Computed values

Mg3Y4Ir (space group P4/mmm); PBEsol; electronic density of states near the Fermi level (within about 0.4 eV) 0.831 states/eV per atom
Mg3Ir2ZnSi2 (space group P3m1), Mn substituting for Mg (next to 4 Ir, 4 Mg and 3 Si), 1 in 12; mBEEF (remark: doubtful: it includes the strain energy of another functional's geometry); energy of substitution 0.35 eV
Y4C2Te (space group P21/m), Se substituting for Te, 1 in 4; PBEsol; energy of substitution -0.76 eV
MoCoNi2Si5 (space group Imm2), (010) surface, 3.8 Å film; LDA (remark: doubtful: it includes the strain energy of another functional's geometry); surface formation energy 2.07 J/m2
Pb3SeTe2 (space group Immm), (001) surface, 20.1 Å film; LDA; computed band-gap energy 0.16 eV
BaPtZn₃(100) slab (space group No. 107), 4.4 Å film; PET-OMAD-S (machine-learned potential) (remark: doubtful: the cells may differ in a second way, such as a distortion that only some of them made, so their differences needn't come from the stated change); surface formation energy 0.71 J/m2
NbRh(101) slab (space group No. 123), 11.4 Å film; HSE12s+SOC (remark: doubtful: the cells may differ in a second way, such as a distortion that only some of them made, so their differences needn't come from the stated change); electronic density of states near the Fermi level (within about 0.2 eV) 0.554 states/eV per atom
4H-SnS2 (space group P63mc), Ag substituting for Sn, 1 in 8; TASK (remark: doubtful: the moment doesn't fit the electron count, so bands are partly filled on this k-mesh); total spin magnetic moment of the cell 0.627 μ_B; largest atomic spin magnetic moment 0.119 μ_B
Sr5Ga2 (space group C2/c), (001) surface, 8.1 Å film; r2SCAN; mean nearest-neighbour distance 3.200 angstrom; film thickness (nucleus to nucleus) 6.773 angstrom; shortest interatomic distance 3.048 angstrom
ordered NaTa₀.₇₅Nb₀.₂₅Se₁.₅Te₀.₅ (space group No. 8); PBEsol; energy of mixing ΔE_mix (reference states: Na₂Nb₂Se₃Te and Na₂Ta₂Se₃Te, both in space group P3m1) 1.014 meV atom⁻¹
NaLa2TaO6 (space group R3); PBEsol; computed largest spacing between adjacent energy levels near the Fermi level 4.171 eV; computed ε(lowest unoccupied) − ε(highest occupied) 4.171 eV
Nb4W3 (space group Fmmm); r2SCAN; atomic volume 17.0 Å³ per atom
Rh₆SnPb (space group No. 65); PBEsol (remark: doubtful: it relaxed to a cell whose proportions differ from the given one's by over 8%); K_0 222 GPa
Pb₃Sn₂S₂Te₃ (space group No. 8); PBEsol; lattice parameter a 7.550 angstrom; b lattice parameter 4.361 angstrom; lattice parameter c 17.93 angstrom; density 7.421 g/cm³; mean nearest-neighbour distance 3.014 angstrom; β angle of the conventional unit cell 98.06 deg
CaCoPdGe₂ (space group No. 119); TASK; electronic density of states near the Fermi level (within about 0.2 eV) 0.427 states/eV per atom; spin polarization near E_F 3.50 %; largest atomic spin magnetic moment 1.271 μ_B
Zr₆Ru₅Pd (space group No. 12), Zr-site Hf (14-fold site), 1 in 12; HSE06; electronic density of states near the Fermi level (within about 0.4 eV) 0.430 states/eV per atom
ordered Sr₀.₅Ca₂.₅Zn₂(110) slab (space group No. 123), 7.8 Å film; r2SCAN; electronic density of states near the Fermi level (within about 0.2 eV) 0.829 states/eV per atom
In₈Sn₃ (space group No. 12); PBEsol; heat of formation 0.00 eV/atom
Hf₃Ti₂In₃(112̄0) slab (space group No. 193), 8.2 Å film; r²SCAN+SOC (remark: doubtful: it includes the strain energy of another functional's geometry); surface formation energy 1.83 J/m2
GeO₂(100) slab (space group No. 62), 4.8 Å film; PBEsol; surface formation energy 0.86 J/m2
SrCa₂Zn₃(110) slab (space group No. 123), 10.4 Å film; r2SCAN; electron work function 2.99 eV
TiNbMo₂Al₁₂ (space group No. 139), neutral interstitial N atom, 32-atom cell, from the pure elements; PET-OMat-S (machine-learned potential); E_form 0.30 eV
Ga₄N₂PAs (space group No. 8), neutral interstitial As, 32-atom cell, from the pure elements; PET-MAD-S 1.6 (machine-learned potential); E_form 2.73 eV
TiSi₃TaC₅ (space group No. 156), C-site N (site 2 of 5), 1 in 20; LDA; electronic density of states near the Fermi level (within about 0.4 eV) 0.193 states/eV per atom
K2Sb2STeSe2 (space group P1); PBEsol; heat of formation -0.63 eV/atom
CaScSe2, (100) film, about 8 Å thick ({110} on the underlying cubic axes); LDA; electron work function 3.17 eV
RaAg₂SiSe₄ (space group No. 23); PBEsol (remark: doubtful); static ε_r 13.8
SrRu₂GeAs(100) slab (space group No. 107), 4.2 Å film; MS-PBEl (remark: doubtful: it includes the strain energy of another functional's geometry); surface formation energy 1.53 J/m2
GdAlO₃ (space group No. 74), neutral missing Al atom, 40-atom cell, from the pure elements; MACE-MPA-0 (machine-learned potential); E_form 10.97 eV
RuCd2C6N6 (space group P-31m), Ga substituting for Cd, 1 in 6; RS-DDH; computed largest spacing between adjacent energy levels near the Fermi level 2.464 eV; computed ε(lowest unoccupied) − ε(highest occupied) 1.774 eV; total spin magnetic moment of the cell 1 μ_B; largest atomic spin magnetic moment 0.279 μ_B
2H-TaSe₂ (space group No. 194), Ta-site Ge, 1 in 8; r²SCAN+D3(BJ) (remark: doubtful: the cells may differ in a second way, such as a distortion that only some of them made, so their differences needn't come from the stated change); electronic density of states near the Fermi level (within about 0.4 eV) 0.561 states/eV per atom
Ba₃Sr₃Ir₃AlGa₂ (space group No. 8); r2SCAN; longitudinal sound speed in the polycrystalline material 2.521 km s⁻¹; S-wave velocity of the polycrystalline material 1.173 km s⁻¹; Debye temperature from elastic constants 120.1 K